La₂CuAu (Pmc2₁) by r²SCAN => real permittivity ε′ at 633 nm -8.7, ε″(633 nm) 13
SrCa₂Pd₇Pt₂ (R3̄m) by r²SCAN => real permittivity ε′ at 633 nm -7.1, ε″(633 nm) 21
Y4PdAu3 (Pmm2) by r²SCAN => real permittivity ε′ at 633 nm -7.6, ε″(633 nm) 12
RhPt14Sb (Cmmm) by r²SCAN => real permittivity ε′ at 633 nm -20, ε″(633 nm) 20
ZrCuSn (Pnma) by r²SCAN => real permittivity ε′ at 633 nm 5.8, ε″(633 nm) 17
VNi₃Ga₂ (P4/mmm) by r²SCAN => real permittivity ε′ at 633 nm 1.9, ε″(633 nm) 17
UCoAl (P6̄2m) by r²SCAN => real permittivity ε′ at 633 nm 1.5, ε″(633 nm) 29
Mn₂PaO₆ (I4/mmm) by r2SCAN+U => real permittivity ε′ at 633 nm 5.1, ε″(633 nm) 3.2
Sc₂RhZn (Pmma) by r²SCAN => real permittivity ε′ at 633 nm -3.8, ε″(633 nm) 12
CuZnIn₂ (Amm2) by r²SCAN => real permittivity ε′ at 633 nm -34, ε″(633 nm) 27
NiRh₄Zn₅ (P4/mmm) by r²SCAN => real permittivity ε′ at 633 nm -2.7, ε″(633 nm) 14
HfTi₄Ta₃N₈ (R3̄m) by r²SCAN => real permittivity ε′ at 633 nm -18, ε″(633 nm) 3.9
Pt₆Zn₅Ga (Immm) by r²SCAN => real permittivity ε′ at 633 nm -4.9, ε″(633 nm) 13
Bi₃Se₂S₂ (C2/m) by r2SCAN+rVV10 => real permittivity ε′ at 633 nm 15, ε″(633 nm) 7.2
Ca2Pd3Ge (R-3m) by r²SCAN => real permittivity ε′ at 633 nm -9.2, ε″(633 nm) 15
Ba2LaRh (R3m) by r²SCAN => real permittivity ε′ at 633 nm 0.14, ε″(633 nm) 12